NiSi [Pnma], P bound to the Ni vacancy by r2SCAN (remark: not checked against measurements) → log₁₀ c_v for 50% P trapping at 100 °C (c_v in vacancies per host atom) -27.2, log₁₀ c_v for 50% P trapping at 400 °C (c_v in vacancies per host atom) -15.4, log₁₀ c_v for 50% P trapping at 800 °C (c_v in vacancies per host atom) -9.9
TiSi2 [Fddd], P bound to the Si vacancy by RPBE on rescaled r2SCAN geometries (remark: not checked against measurements; a lower, broken-up form of the interstitial isn't counted) → log₁₀ c_v for 50% P trapping at 100 °C (c_v in vacancies per host atom) -67.5, log₁₀ c_v for 50% P trapping at 400 °C (c_v in vacancies per host atom) -37.2, log₁₀ c_v for 50% P trapping at 800 °C (c_v in vacancies per host atom) -23.1
RuAl [Pm-3m], P bound to the Al vacancy by r2SCAN+rVV10 on rescaled r2SCAN geometries (remark: not checked against measurements; the lone vacancy reconstructs, with one Ru atom moved from its own site to a site of Al) → log₁₀ c_v for 50% P trapping at 100 °C (c_v in vacancies per host atom) -95.2, log₁₀ c_v for 50% P trapping at 400 °C (c_v in vacancies per host atom) -52.7, log₁₀ c_v for 50% P trapping at 800 °C (c_v in vacancies per host atom) -33.0
TiAl [P4/mmm], P bound to the Al vacancy by r2SCAN (remark: not checked against measurements; run without spin, though r2SCAN would give the crystal moments) → log₁₀ c_v for 50% P trapping at 100 °C (c_v in vacancies per host atom) -62.3, log₁₀ c_v for 50% P trapping at 400 °C (c_v in vacancies per host atom) -35.2, log₁₀ c_v for 50% P trapping at 800 °C (c_v in vacancies per host atom) -22.6
NiAl [Pm-3m], P bound to the Al vacancy by r2SCAN (remark: not checked against measurements; the lone vacancy reconstructs, with one Ni atom moved from its own site to a site of Al) → log₁₀ c_v for 50% P trapping at 100 °C (c_v in vacancies per host atom) -72.0, log₁₀ c_v for 50% P trapping at 400 °C (c_v in vacancies per host atom) -39.3, log₁₀ c_v for 50% P trapping at 800 °C (c_v in vacancies per host atom) -24.2
IrAl [Pm-3m], P bound to the Ir vacancy by r2SCAN+rVV10 on rescaled r2SCAN geometries (remark: not checked against measurements; the real crystal is probably full of vacancies, unlike this ideal one; the small cell strains the interstitial, raising its energy) → log₁₀ c_v for 50% P trapping at 100 °C (c_v in vacancies per host atom) -55.1, log₁₀ c_v for 50% P trapping at 400 °C (c_v in vacancies per host atom) -30.6, log₁₀ c_v for 50% P trapping at 800 °C (c_v in vacancies per host atom) -19.3